Calculated properties

With r²SCAN+rVV10, we obtain for a shorted capacitor of polar (Pca21) Hf0.5Zr0.5O2 (111) between Ru(0001) electrodes (6 cation planes thick, ordered alloy, hcp Ru strained to fit the film, abrupt single-domain model, polarization counted from cubic fluorite, polarized from bottom to top, with one O vacancy just under cation plane 6 from the bottom (by its place in the cubic fluorite), on a site that is fourfold in the bulk, one per 45 Å², neutral cell) (remark: not checked against measurements; the vacancy moved to another sort of site, and these values are for that one) a formation energy of a vacancy with respect to O2 at 0 K, without correction of 4.16 eV, a defect-to-bottom-electrode electron transfer (Bader, electrode atoms only) of -0.01 and a number of electrons donated by the defect to the top electrode's own atoms (Bader analysis) of 0.88.
Calculations on a shorted capacitor of polar (Pca21) Hf0.5Zr0.5O2 (111) between Pt(111) electrodes (6 cation planes thick, ordered alloy, fcc Pt strained to fit the film, abrupt single-domain model, polarization counted from cubic fluorite, polarized from bottom to top, with one O vacancy just above cation plane 4 from the bottom (by its place in the cubic fluorite), on a site that is threefold in the bulk, one per 45 Å², neutral cell) with PBEsol on r²SCAN+rVV10 geometries (remark: not checked against measurements; an electrode reconstructed; includes a local reversal of the film's polarization; the defect may be spread over several sites; includes a change in the film far from the defect; includes a slide or shear of the stack; includes the electrode's rearranging) yield a formation energy of a vacancy with respect to O2 at 0 K, without correction of 3.48 eV.
With RPBE on r²SCAN+rVV10 geometries, we obtain for the short-circuited TaN(111)/wz-Al0.67Sc0.33N(0001)/TaN(111) heterostructure with each electrode terminated by its Ta plane (8 cation planes thick, ordered alloy with zigzag chains of the rarer cation, rock-salt TaN strained to fit the film, abrupt single-domain model, polarized from bottom to top, with one N vacancy in the outermost layer at the bottom interface, one per 55 Å², neutral cell) (remark: not checked against measurements; the electrode is strained by up to 5.4%; an electrode reconstructed) a formation energy of a vacancy with respect to N2 at 0 K, without correction of 2.45 eV.
Calculations on a CoAl(110)/FE-Hf0.5Zr0.5O2(001) (Pca2_1)/CoAl(110) junction at zero bias (short circuit) (8 cation planes thick, ordered alloy, CsCl-type CoAl strained to fit the film, abrupt single-domain model, polarization counted from cubic fluorite, polarized from bottom to top, with one O vacancy in the outermost layer at the bottom interface, one per 79 Å², neutral cell) with RPBE on r²SCAN+rVV10 geometries (remark: not checked against measurements; the electrode is strained by up to 6.9%) yield a formation energy of a vacancy with respect to O2 at 0 K, without correction of 3.50 eV.
With PBEsol with a finer k-mesh on r²SCAN+rVV10 geometries, we obtain for a shorted MIM capacitor with a wurtzite Al0.67Sc0.33N(0001) dielectric and Al(111) electrodes (8 cation planes thick, ordered alloy with zigzag chains of the rarer cation, fcc Al strained to fit the film, abrupt single-domain model, polarized from bottom to top, with one N vacancy in the layer of cation plane 5 from the bottom, one per 55 Å², neutral cell) (remark: not checked against measurements; an electrode reconstructed) a formation energy of a vacancy with respect to N2 at 0 K, without correction of 4.51 eV.